Calculated properties

At the r2SCAN+rVV10 on r2SCAN geometries level, one impact of a neutral 25 eV Br atom on β-Si3N4(0001), bare and reconstructed (incident along the normal, aimed at a point 0.1 Å from the highest Si atom, on a line that passes 0.10 Å from Si 0.6 Å below the top and 1.66 Å from N at the top, slab at 0 K) (remark: not checked against measurements; one trajectory, not a mean; too near zero to tell its sign) shows a lasting energy change (of the relaxed slab holding the Br and whatever left it, at rest, over the untouched slab and the free projectile) of -0.61 eV.